Calculated properties

initially bare SrO-terminated tetragonal SrTiO$_{3}$(001) surface with 2 Cl in place of each of 7.4 O per nm², reaction O(surface) + 2 HCl(g) → 2 Cl(surface) + H2O(g), 1.21 nm^2 surface supercell
functional: r2SCAN+rVV10
remark: not checked against measurements; a rebuilt layer, which a real surface needn't reach
average reaction energy from zero to this coverage: -2.07 eV
mean energy of reaction for raising the coverage from 5.0 per nm² to this value: -1.16 eV

diamond(100)-(2×1), with one H on each dimer atom, after replacing 15.8 H per nm² by F, reaction H(surface) + HF(g) → F(surface) + H2(g), 1.01 nm² cell
functional: r2SCAN+rVV10
remark: this method missed its lab check on metals
average reaction energy from zero to this coverage: 1.00 eV
mean energy of reaction for raising the coverage from 11.9 per nm² to this value: 1.35 eV

initially unpassivated gold (111) surface with oxygen adsorbed to an areal density of 20.6 atoms/nm², reaction H2O(g) → O(surface) + H2(g), 0.87 nm^2 surface supercell
functional: r2SCAN+rVV10
remark: this method missed its lab check; a rebuilt layer, which a real surface needn't reach
average reaction energy from zero to this coverage: 2.31 eV

initially unpassivated rhodium (111) surface with sulfur adsorbed to an areal density of 16.1 atoms/nm², reaction 1/2 S2(g) → S(surface), 0.75 nm^2 surface supercell
functional: rev-vdW-DF2//r2SCAN+rVV10
remark: r2SCAN+rVV10 missed its lab check; a rebuilt layer, which a real surface needn't reach; r2SCAN+rVV10's magnetism here may be an artefact
average reaction energy from zero to this coverage: -1.97 eV
mean energy of reaction for raising the coverage from 12.1 per nm² to this value: -1.58 eV

initially clean Si(111)-(2×2) adatom–rest-atom surface after adsorption of 5.2 Cl atoms per nm², reaction Cl(g) → Cl(surface), 1.53 nm^2 surface supercell
functional: rev-vdW-DF2//r2SCAN+rVV10
remark: r2SCAN+rVV10 missed its lab check on metals; a rebuilt layer, which a real surface needn't reach
average reaction energy from zero to this coverage: -3.95 eV

initially unpassivated molybdenum (100) surface with bromine adsorbed to an areal density of 10.1 atoms/nm², reaction HBr(g) → Br(surface) + 1/2 H2(g), 0.79 nm^2 surface supercell
functional: r2SCAN+rVV10
remark: this method missed its lab check; r2SCAN+rVV10's magnetism here may be an artefact
average reaction energy from zero to this coverage: -2.12 eV

initially bare cubic TaN(100), after replacing 7.8 N per nm² by 3 F each, reaction N(surface) + 3 HF(g) → 3 F(surface) + NH3(g), 0.77 nm² cell
functional: rev-vdW-DF2//r2SCAN+rVV10
remark: not checked against measurements; a rebuilt layer, which a real surface needn't reach; r2SCAN+rVV10's magnetism here may be an artefact; the slab may be too thin; the starting surface has a lower form
average reaction energy from zero to this coverage: -3.50 eV
mean energy of reaction for raising the coverage from 5.2 per nm² to this value: -3.82 eV

TiSi$_{2}$(C54)(001), rearranged from the bare surface, at 15.3 adsorbed O per nm², reaction 1/2 O2(g) → O(surface), 1.57 nm^2 surface supercell
functional: rev-vdW-DF2//r2SCAN+rVV10
remark: not checked against measurements; a rebuilt layer, which a real surface needn't reach
average reaction energy from zero to this coverage: -4.12 eV
mean energy of reaction for raising the coverage from 11.5 per nm² to this value: -4.37 eV

4H-SiC(11$\bar{2}$0), clean before adsorbing 29.8 O nm⁻², reaction H2O(g) → O(surface) + H2(g), 1.07 nm^2 surface supercell
functional: HSE06//r2SCAN+rVV10
remark: r2SCAN+rVV10 missed its lab check on metals; a rebuilt layer, which a real surface needn't reach
average reaction energy from zero to this coverage: -0.75 eV

initially bare GaN(10-10), after replacing 4.1 N per nm² by 3 Br each, reaction N(surface) + 3 HBr(g) → 3 Br(surface) + NH3(g), 0.99 nm² cell
functional: rev-vdW-DF2//r2SCAN+rVV10
remark: not checked against measurements; a rebuilt layer, which a real surface needn't reach
average reaction energy from zero to this coverage: -3.29 eV
mean energy of reaction for raising the coverage from 3.0 per nm² to this value: -2.27 eV

initially unpassivated palladium (111) surface with oxygen adsorbed to an areal density of 15.3 atoms/nm², reaction O(g) → O(surface), 0.79 nm^2 surface supercell
functional: r2SCAN+rVV10
remark: this method missed its lab check; a rebuilt layer, which a real surface needn't reach; its electronic state is in doubt; r2SCAN+rVV10's magnetism here may be an artefact
average reaction energy from zero to this coverage: -3.76 eV

initially bare GaAs(110), after adsorbing 4.4 Cl per nm², reaction 1/2 Cl2(g) → Cl(surface), 1.35 nm² cell
functional: r2SCAN+rVV10
remark: this method missed its lab check on metals; a rebuilt layer, which a real surface needn't reach
mean energy of reaction for raising the coverage from 3.0 per nm² to this value: -1.72 eV

initially bare α-Al2O3(1-102), after replacing 1.6 O per nm² by S, reaction O(surface) + H2S(g) → S(surface) + H2O(g), 1.22 nm² cell
functional: (RPA+rSE)@PBEsol//r2SCAN+rVV10
remark: not checked against measurements
average reaction energy from zero to this coverage: 0.77 eV

initially unpassivated ZrN(100) with oxygen adsorbed to an areal density of 4.8 atoms/nm², reaction H2O(g) → O(surface) + H2(g), 0.84 nm^2 surface supercell
functional: RPBE//r2SCAN+rVV10
remark: not checked against measurements; a rebuilt layer, which a real surface needn't reach
average reaction energy from zero to this coverage: -1.38 eV

initially unpassivated niobium (110) surface with oxygen adsorbed to an areal density of 13.0 atoms/nm², reaction 1/2 O2(g) → O(surface), 0.92 nm^2 surface supercell
functional: r2SCAN+rVV10
remark: this method missed its lab check
average reaction energy from zero to this coverage: -4.83 eV
mean energy of reaction for raising the coverage from 9.8 per nm² to this value: -4.36 eV

HBr-adsorbed α-quartz SiO$_{2}$(0001) (3.5 molecules/nm², initially bare with Si–O–Si termination), reaction HBr(g) → HBr(surface, split or whole), 1.44 nm^2 surface supercell
functional: r2SCAN+rVV10
remark: not checked against measurements; a rebuilt layer, which a real surface needn't reach
mean energy of reaction for raising the coverage from 2.8 per nm² to this value: -0.74 eV

hydroxylated MgO(111) surface (13.1 bridging OH per nm²) after substitution of 9.8 OH per nm² with F, reaction OH(surface) + HF(g) → F(surface) + H2O(g), 0.92 nm^2 surface supercell
functional: (RPA+rSE)@PBEsol//r2SCAN+rVV10
remark: not checked against measurements
average reaction energy from zero to this coverage: -0.77 eV

initially unpassivated cobalt (0001) surface with chlorine adsorbed to an areal density of 14.3 atoms/nm², reaction 1/2 Cl2(g) → Cl(surface), 0.63 nm^2 surface supercell
functional: rev-vdW-DF2//r2SCAN+rVV10
remark: r2SCAN+rVV10 missed its lab check; a rebuilt layer, which a real surface needn't reach
average reaction energy from zero to this coverage: -1.52 eV
mean energy of reaction for raising the coverage from 9.5 per nm² to this value: -0.68 eV

initially unpassivated tungsten (110) surface with bromine adsorbed to an areal density of 3.5 atoms/nm², reaction Br(g) → Br(surface), 0.85 nm^2 surface supercell
functional: rev-vdW-DF2//r2SCAN+rVV10
remark: r2SCAN+rVV10 missed its lab check
average reaction energy from zero to this coverage: -3.88 eV

initially bare rutile GeO2(110), after replacing 5.6 O per nm² by 2 Cl each, reaction O(surface) + 2 HCl(g) → 2 Cl(surface) + H2O(g), 1.07 nm² cell
functional: rev-vdW-DF2//r2SCAN+rVV10
remark: not checked against measurements; a rebuilt layer, which a real surface needn't reach; sensitive to the slab's thickness
average reaction energy from zero to this coverage: -0.64 eV
mean energy of reaction for raising the coverage from 3.7 per nm² to this value: -0.60 eV

bixbyite Y$_{2}$O$_{3}$(111) with 9.3 O nm⁻² substituted by S, starting from the clean surface, reaction O(surface) + 1/2 S2(g) → S(surface) + 1/2 O2(g), 1.94 nm^2 surface supercell
functional: HSE06//r2SCAN+rVV10
remark: not checked against measurements; a rebuilt layer, which a real surface needn't reach
average reaction energy from zero to this coverage: 1.80 eV

Cl-substituted α-MoO$_{3}$(010) (initially bare, 3.1 O replaced per nm², 2 Cl per replaced O), reaction O(surface) + 2 HCl(g) → 2 Cl(surface) + H2O(g), 1.29 nm^2 surface supercell
functional: rev-vdW-DF2//r2SCAN+rVV10
remark: not checked against measurements; a rebuilt layer, which a real surface needn't reach; the slab may be too thin
average reaction energy from zero to this coverage: -0.03 eV
mean energy of reaction for raising the coverage from 1.5 per nm² to this value: -0.39 eV

initially clean NiSi(010) (Pnma setting, b the shortest axis) after adsorption of 21.3 O/nm², reaction 1/2 O2(g) → O(surface), 1.13 nm^2 surface supercell
functional: RPBE//r2SCAN+rVV10
remark: not checked against measurements; a rebuilt layer, which a real surface needn't reach; the starting surface has a lower form
average reaction energy from zero to this coverage: -3.40 eV
mean energy of reaction for raising the coverage from 14.2 per nm² to this value: -3.26 eV

Br-substituted hydroxylated rutile SnO$_{2}$(110) (4.7 terminal and 4.7 bridge-bonded OH per nm², 0.8 OH per nm² replaced by Br), reaction OH(surface) + 1/2 Br2(g) → Br(surface) + 1/2 O2(g) + 1/2 H2(g), 1.29 nm^2 surface supercell
functional: r2SCAN+rVV10
remark: not checked against measurements; sensitive to the slab's thickness
average reaction energy from zero to this coverage: 1.46 eV